DFT results

Q: What does optB88-vdW give for orthorhombic BVO (BiVO4) (Cmmm) (remark: doubtful)?
A: The mean density of states in a window of roughly ±0.2 eV centred on EF is 0.083 states/eV per atom.